Simulation summary

Crystal & Theory & Interatomic distance from carbon to the hydrogen atom of the leaving ligand in the reactant [Å] & Summed Wiberg-Mayer bond order to the departing ligand & Relaxed stretching force constant of the bond being broken [N/m] & Total Bader charge of the departing ligand in the reactant complex [e] & Electronic dissociation energy with fragments kept at their geometries in the reactant [kJ mol⁻¹] \\
\hline
gas-phase reaction CH3Br → CH2Br + H & PBE0-D3(BJ) & 1.085 & 0.94 & 549 & 0.05 & 464 \\